Simulation summary

r²SCAN+rVV10 predicts that the (100) surface of KNa2P (space group Pmmn) (9.8 Å film) has a specific surface energy of 0.55 J m-2.

PET-OMAD-S (machine-learned potential) predicts that a Ga_Mo center in A15 Mo3Ir (1 of 24 replaced) has a substitutional energy of -0.17 eV.

r²SCAN+rVV10 predicts that Ti2Ni3Si4 (space group #64) has a D(E) averaged from about 0.4 eV below to about 0.4 eV above EF of 0.435 states/eV per atom.

r²SCAN+SOC predicts that a Zr_Ta (q = 0) center in ZrTiTa2Si8 (space group #38) (36-site supercell, all Δμ = 0 relative to the elemental phases) (remark: doubtful: it includes the strain energy of another functional's geometry) has an E_form of -1.16 eV.

DD-RSH-CAM gives a V_Se (q = 0) center (site 3 of 3) in Hf2Zr2S5Se3 (space group #6) (supercell of 24 atoms) (remark: doubtful: the moment doesn't fit the electron count, so bands are partly filled on this k-mesh) a calculated widest gap in the density of states around EF of 0.575 eV, a calculated HOMO-LUMO gap of 0.000 eV, a net magnetic moment of the simulation cell (spin only) of 1 μ_B and a maximum atom-resolved spin moment of 0.142 μ_B.

HISS gives In substituting for Nb in palmierite-type Ba3Nb2O8 (space group R-3m) (1 in 4) a calculated widest gap in the density of states around EF of 2.812 eV, a calculated HOMO-LUMO gap of 1.083 eV, a net magnetic moment of the simulation cell (spin only) of 2 μ_B and a maximum atom-resolved spin moment of 0.651 μ_B.

DFT (PBEsol) gives a Sn_Ge center in Sr2ZrGeO6 (space group #225) (1 of 4 replaced) a calculated widest gap in the density of states around EF of 4.297 eV and a calculated HOMO-LUMO gap of 4.297 eV.

DFT-LDA predicts that a TiRu5Si4(1 0 1) slab (space group #123) (11.5 Å thick) (remark: doubtful: it includes the strain energy of another functional's geometry) has a specific surface energy of 3.14 J m-2.

optB88-vdW predicts that Cd substituting for Bi in Y4Bi3 (space group I-43d) (1 in 12) has a D(E) averaged from about 0.4 eV below to about 0.4 eV above EF of 0.919 states/eV per atom.

SevenNet-0 (machine-learned potential) gives a V_O (q = 0) center (next to 3 Y) in BaY2O4 (space group #63) (28-site supercell, all Δμ = 0 relative to the elemental phases) an E_form of 6.32 eV.

DFT (PBEsol) gives BaPt2Sb2 (space group #12) a D(E) averaged from about 0.4 eV below to about 0.4 eV above EF of 0.502 states/eV per atom.

HSE12s predicts that RhPtNiAl3 (space group #99) has a D(E) averaged from about 0.4 eV below to about 0.4 eV above EF of 0.259 states/eV per atom.

DFT-LDA predicts that the (11-20) surface of Sc2SbS (space group R3m) (9.3 Å film) (remark: doubtful: it includes the strain energy of another functional's geometry) has a specific surface energy of 1.14 J m-2.

HSE06 hybrid DFT gives a Ba2Pt(11-20) slab (space group #166) (6.8 Å thick) a D(E) averaged from about 0.2 eV below to about 0.2 eV above EF of 0.473 states/eV per atom.

HSE06 hybrid DFT gives a thin film exposing the (11-20) face of AgZnGa (~9 Å thick) a WF of 4.30 eV.

HSE06+D3(BJ) gives a Ti_Hf center in HfTe3 (space group #11) (1 of 8 replaced) a substitutional energy of 0.77 eV.